When a Hf atom (bonded to 4 Cl, and to C of the surface) of intact adsorbed HfCl4 on clean 4H-SiC(11-20) surface (adsorbate coverage of 0.93 per nm²) is calculated with r2SCAN ΔSCF on r2SCAN+rVV10 geometries (remark: not checked against measurements; less sure for a transition metal in a compound), the initial-state contribution to the Hf 4f7/2 core-level shift relative to Hf bonded to 4 Cl in gas-phase HfCl4 is 0.25 eV.
When a surface Hf atom (bonded to 3 O and 4 F, and to F of the adsorbate; 2.2 Å below the adsorbate-free surface's top heavy atom) beside intact adsorbed hexafluorobutadiene on surface-fluorinated (-111)-oriented monoclinic HfO2 (fluorine areal density 18.3 nm⁻²) (adsorbate coverage of 0.76 per nm²) is calculated with r2SCAN ΔSCF on r2SCAN+rVV10 geometries (remark: its lab check passed, but had no case like this; the surface is metastable, as it has a lower form; less sure for a transition metal in a compound), the initial-state contribution to the Hf 4f7/2 core-level shift relative to the substrate peak is 0.77 eV.